DFT results

Q: What does PBEsol ΔSCF on r2SCAN+rVV10 geometries give for a surface Ta atom (bonded to H and 5 N; 0.5 Å below the adsorbate-free surface's top heavy atom) beside adsorbed atomic H on adsorbate-free cubic-phase TaN(100) with structural distortion (θ = 0.65 nm⁻²) (remark: its lab check passed, but had no case like this; the thin slab distorts; the surface is metastable, as it has a lower form; the slab is probably too thin, so it may be 0.4 eV off)?
A: The Ta 4f7/2 binding energy shift relative to the substrate peak is -0.40 eV.